HSE06 predicts that monoclinic Sc2Zr2Se3S3 [#6] has a density of states N(E) averaged over approximately E_F ± 0.4 eV of 0.217 states/eV per atom and a mixing enthalpy with respect to P-6c2 ScZrSe3 and P-6c2 ScZrS3 of 3.878 meV atom⁻¹. r2SCAN predicts that the Ti_Sc defect in monoclinic YScAl2N4 [#10] (1 in 4) has an a-axis lattice constant of 5.335 Å, a unit-cell edge length b of 3.110 Å, a lattice constant c of 5.373 Å, a mean distance between the dopant and its 6 nearest neighbours of 2.180 Å and an atomic volume change ΔΩ/Ω_0 of -1.261 %. r2SCAN gives Y3UBi4 [Pm-3m] a density of states N(E) averaged over approximately E_F ± 0.4 eV of 0.493 states/eV per atom, a spin polarization near E_F of 77.72 %, a Voigt–Reuss–Hill shear modulus of 34.59 GPa, a Young's modulus (Voigt–Reuss–Hill average) of 86.23 GPa, a maximum spin magnetic moment on a single atom of 2.682 Bohr magnetons and a mixing enthalpy with respect to Fm-3m UBi and Fm-3m YBi of 8.631 meV atom⁻¹. r2SCAN gives the neutral V_Ga defect in hexagonal Ca3RhGa3Ge2 [#189] (27-atom cell) a density of states N(E) averaged over approximately E_F ± 0.4 eV of 0.411 states/eV per atom. PET-OMat-S (machine-learned potential) gives monoclinic RuRh2Co2Al5 [#10] a Voigt–Reuss–Hill shear modulus of 110.2 GPa, a Young's modulus (Voigt–Reuss–Hill average) of 275.8 GPa, a highest zone-center phonon frequency of the computed cell of 396.5 1/cm, a mixing enthalpy with respect to P2/m Ru3Co2Al5 and P2/m Rh3Co2Al5 of -22.59 meV atom⁻¹, a ν (Hill average) of 0.251 and a speed of sound (longitudinal, polycrystalline) of 6.753 km/s. r2SCAN predicts that hexagonal MnFe2Co [#187] (remark: doubtful; without LO-TO splitting) has a highest phonon wavenumber at q = 0 (without LO–TO splitting) of 280 1/cm. EAM (force field) gives monoclinic CoPtCu4Al [#6] an average volume per atom of 12.7 Å3/atom. r2SCAN gives orthorhombic Ca2InGaPN [#44] a crystal density of 4.053 g/cm3, an average nearest-neighbor distance ⟨d_NN⟩ of 2.292 Å, an a-axis lattice constant of 5.506 Å, a unit-cell edge length b of 5.570 Å, a lattice constant c of 16.55 Å and an average nearest-neighbor distance for nitrogen atoms of 1.951 Å. LDA predicts that the (110) surface of Al3PAsSb [C2221] (11.0 Å film) (remark: doubtful: it includes the strain energy of another functional's geometry) has a γ_surf of 1.24 J/m^2. HISS gives TiRu5Al4 [P4/mmm] a density of states N(E) averaged over approximately E_F ± 0.2 eV of 0.478 states/eV per atom. HSE06 predicts that Ta substituting for Ti (site 2 of 2) in Ti3SnC [C2/m] (1 in 18) has a density of states N(E) averaged over approximately E_F ± 0.4 eV of 0.539 states/eV per atom. r²SCAN+rVV10 gives the (110) surface of Fe8Zn [I4/mmm] (11.9 Å film) a net magnetic moment μ of 2.43 μB per atom.